First-principles data

Formula & Case & Method & Remark & Log10 of the high-pressure rate constant in s⁻¹ (200 °C) & Log10 of the high-pressure rate constant in s⁻¹ (300 °C) & Log10 of the high-pressure rate constant in s⁻¹ (400 °C) \\
\hline
gas-phase reaction Hf(NMe2)3(OEt) → HfH(NMe2)3 + MeCHO & - & transition-state theory on PBE0-D3(BJ) & not checked against measurements; the saddle lies below the separated products; a lower saddle may have been missed & -11.4 & -7.2 & -4.2 \\
gas-phase reaction ZnH(SMe) → Zn + MeSH & - & transition-state theory on PBE0-D3(BJ) & not checked against measurements & -13.6 & -8.8 & -5.5 \\
gas-phase reaction Ge(nBu)Cl3 → GeHCl3 + C4H8 & C4H8: 1-butene & transition-state theory on CCSD(T)//PBE0-D3(BJ) & not checked against measurements & -24.0 & -17.5 & -12.9 \\
gas-phase reaction TiCl3(OEt) → TiHCl3 + MeCHO & - & transition-state theory on CCSD(T)//PBE0-D3(BJ) & not checked against measurements; the saddle lies below the separated products & -12.6 & -8.0 & -4.8 \\
the gas-phase reaction SnH3Ph → SnH2 + C6H6 & - & transition-state theory on ωB97M(2)//PBE0-D3(BJ) & not checked against measurements & -11.9 & -7.5 & -4.5 \\
gas-phase reaction Si(nBu)(OMe)3 → SiH(OMe)3 + C4H8 & C4H8: 1-butene & transition-state theory on PBE0-D3(BJ) & not checked against measurements & -22.5 & -16.4 & -12.0 \\
gas-phase reaction AsH2Ph → AsH + C6H6 & - & transition-state theory on PBE0-D3(BJ) & not checked against measurements; the products need a change of spin & -7.2 & -3.6 & -1.0 \\
gas-phase reaction BH2I → BH + HI & - & transition-state theory on CCSD(T)//PBE0-D3(BJ) & not checked against measurements; the saddle lies below the separated products & -28.9 & -21.3 & -15.8 \\
gas-phase reaction Al(OtBu)3 → Al(OH)(OtBu)2 + Me2C=CH2 & - & transition-state theory on r2SCAN-D4//PBE0-D3(BJ) & not checked against measurements & -11.1 & -6.6 & -3.5 \\
the gas-phase reaction BH2(vinyl) → BH + C2H4 & - & transition-state theory on CCSD(T)//PBE0-D3(BJ) & not checked against measurements; the saddle lies below the separated products & -22.6 & -15.8 & -11.0 \\
the gas-phase reaction SbH2(NEt2) → SbH2(NHEt) + C2H4 & - & transition-state theory on PBE0-D3(BJ) & not checked against measurements & -14.1 & -9.3 & -5.9 \\
gas-phase reaction Zr(iPr)4 → ZrH(iPr)3 + propene & - & transition-state theory on r2SCAN-D4//ωB97M-V & not checked against measurements; the saddle lies below the separated products & 0.4 & 2.5 & 4.0 \\
gas-phase reaction W(OEt)6 → W(OH)(OEt)5 + C2H4 & - & transition-state theory on ωB97M(2)//PBE0-D3(BJ) & not checked against measurements & -14.2 & -9.3 & -5.8 \\
gas-phase reaction Zn(iBu)Cl → ZnHCl + Me2C=CH2 & - & transition-state theory on ωB97M(2)//PBE0-D3(BJ) & not checked against measurements & -9.2 & -5.3 & -2.5 \\
the gas-phase reaction Mg(NiPr2)2 → MgH(NiPr2) + iPrN=CMe2 & - & transition-state theory on ωB97M(2)//PBE0-D3(BJ) & not checked against measurements; the saddle lies below the separated products & -0.8 & 1.7 & 3.5 \\
gas-phase reaction P(NiPr2)3 → PH(NiPr2)2 + iPrN=CMe2 & - & transition-state theory on ωB97M(2)//PBE0-D3(BJ) & not checked against measurements & -21.8 & -15.6 & -11.1 \\
gas-phase reaction ZrCl3(OiPr) → ZrHCl3 + Me2CO & - & transition-state theory on r2SCAN-D4//PBE0-D3(BJ) & not checked against measurements; the saddle lies below the separated products; a structure keeps a stray imaginary mode & -10.4 & -5.3 & -1.8 \\
gas-phase reaction Hf(NHtBu)(OMe)3 → Hf(NH2)(OMe)3 + Me2C=CH2 & - & transition-state theory on ωB97M(2)//PBE0-D3(BJ) & not checked against measurements & -19.1 & -13.4 & -9.4 \\
gas-phase reaction Si(NEt2)4 → SiH(NEt2)3 + EtN=CHMe & - & transition-state theory on ωB97M(2)//PBE0-D3(BJ) & not checked against measurements & -23.1 & -16.7 & -12.2 \\
the gas-phase reaction Ti(NEt2)(OMe)3 → Ti(NHEt)(OMe)3 + C2H4 & - & transition-state theory on r2SCAN-D4//PBE0-D3(BJ) & not checked against measurements & -16.1 & -10.9 & -7.3 \\
gas-phase reaction SeH(OiPr) → SeH(OH) + propene & - & transition-state theory on ωB97M(2)//PBE0-D3(BJ) & not checked against measurements & -12.8 & -8.2 & -4.9 \\
the gas-phase reaction Ba(NMe2)2 → BaH(NMe2) + MeN=CH2 & - & transition-state theory on ωB97M(2)//PBE0-D3(BJ) & not checked against measurements; the saddle lies below the separated products & 0.0 & 3.4 & 5.4 \\
gas-phase reaction SiH3(NiPr2) → SiH2 + HNiPr2 & - & transition-state theory on ωB97M-V//PBE0-D3(BJ) & not checked against measurements & -17.5 & -12.1 & -8.3 \\
gas-phase reaction BiH2(NCO) → BiH + HNCO & - & transition-state theory on r2SCAN-D4//PBE0-D3(BJ) & not checked against measurements; the products need a change of spin & -2.6 & 0.2 & 2.2 \\